Simulation summary

We ran PET-MAD-S 1.6 (machine-learned potential) on CuGa2SnN4 [P-6m2] (remark: without LO-TO splitting) and found that its highest zone-center phonon frequency is 828 cm⁻¹.